DFT results

- MoH3F3 in R3m, #160, under 12 GPa: r2SCAN+rVV10 harmonic mean of the directional hole effective masses 1.560 m_e
- ordered Ba0.5Sr0.5TiSn2O6 in I4mm, #107, (001) plane strained biaxially by +2%: HSE06 computed minimum direct energy gap 3.128 eV
- NaCaLuH6 in P-6, #174, under biaxial strain of +1.6% in the (11-20) plane, other dimensions fixed: PBEsol elastic strain energy 1.789 meV atom⁻¹, average in-plane stress (σxx + σyy)/2 (tensile > 0) 2.096 GPa
- Cu3CS4 in I-42m, #121, +1% uniaxial deformation along [001]: PBEsol (remark: doubtful: the average over energy may be far from the value at the Fermi level itself, and can even change the other way) DOS near EF (about ±0.2 eV) 0.614 states/eV per atom
- Ti4Ru3Al in Pmmm, #47: TPSS (remark: doubtful: it includes the strain energy of another functional's geometry) E_f -0.64 eV atom⁻¹
- CO2-III, -1.2% uniaxial deformation along [100]: PBEsol+D3 (remark: doubtful: the differences between the cells may be largely numerical noise or rounding) me* 1.61 m_e
- ZnScAlSe2Te2 in C2, #5: WC (remark: doubtful: it includes the strain energy of another functional's geometry) E_f -0.74 eV atom⁻¹
- C32H34N2O2Se2 in P-1, #2: r2SCANh computed Eg 1.10 eV